When Ti2N (P42/mnm) (anti-rutile-type structure, in tension along [001], other stresses relaxed) is calculated with r²SCAN, the volume change (at 1% tensile strain) is 0.6 %, the volume change (at 2.5% tensile strain) is 1.5 %, the volume change (at 5% tensile strain) is 2.9 %, the volume change (at 7.5% tensile strain) is 4.3 %, the volume change (at 10% tensile strain) is 5.6 % and the volume change (at 12.5% tensile strain) is 6.8 %.
When an ordered alloy with As substituting for 1 of 8 P atoms in InP (F-43m, #216) (cell formula In8P7As, SG F-43m, charge 0, tensile axis [111], other σ_ij = 0) is calculated with r²SCAN, the volume change (at 1% tensile strain) is 0.6 %, the volume change (at 2.5% tensile strain) is 1.4 %, the volume change (at 5% tensile strain) is 2.9 %, the volume change (at 7.5% tensile strain) is 4.6 %, the volume change (at 10% tensile strain) is 6.3 % and the volume change (at 12.5% tensile strain) is 8.3 %.
When AlP (F-43m, #216) (under [100] uniaxial tensile stress) is calculated with r²SCAN, the volume change (at 1% tensile strain) is 0.3 %, the volume change (at 2.5% tensile strain) is 0.9 %, the volume change (at 5% tensile strain) is 1.8 %, the volume change (at 7.5% tensile strain) is 2.9 %, the volume change (at 10% tensile strain) is 4.0 % and the volume change (at 12.5% tensile strain) is 5.2 %.
When CdSe (P63mc, #186) (wurtzite phase, under pure shear stress on the (10-10) plane in the [-12-10] direction) is calculated with r²SCAN, the volume change (at 1.4% shear strain) is 0.0 %, the volume change (at 3.5% shear strain) is -0.1 %, the volume change (at 7% shear strain) is -0.3 %, the volume change (at 10.5% shear strain) is -0.6 %, the volume change (at 14% shear strain) is -1.2 % and the volume change (at 17.5% shear strain) is -2.0 %.
When CoAl (Pm-3m, #221) (compressive loading in the [100] direction, uniaxial stress state) is calculated with r²SCAN (remark: run without spin, though a magnetic state lies lower at the highest stress), the volume change (at 0.8% compressive strain) is -0.4 %, the volume change (at 2% compressive strain) is -1.0 %, the volume change (at 4% compressive strain) is -2.0 % and the volume change (at 6% compressive strain) is -3.0 %.
We ran r²SCAN on TiAl (P4/mmm, #123) (L1₀, constrained uniaxial strain normal to (100), lateral strains zero) (remark: run without spin, though a magnetic state lies lower at the highest stress; past the first instability in r2SCAN) and found that its volume change (at 21% tensile strain) is 21.0 %, its volume change (at 24% tensile strain) is 24.0 %, its volume change (at 27% tensile strain) is 27.0 %, its volume change (at 30% tensile strain) is 30.0 % and its volume change (at 33% tensile strain) is 33.0 %.
When ZnSe (F-43m, #216) (pure shear stress on the (111) plane in the [11-2] direction) is calculated with r²SCAN, the volume change (at 1.4% shear strain) is 0.0 %, the volume change (at 3.5% shear strain) is 0.0 %, the volume change (at 7% shear strain) is -0.1 %, the volume change (at 10.5% shear strain) is -0.3 %, the volume change (at 14% shear strain) is -0.5 % and the volume change (at 17.5% shear strain) is -0.9 %.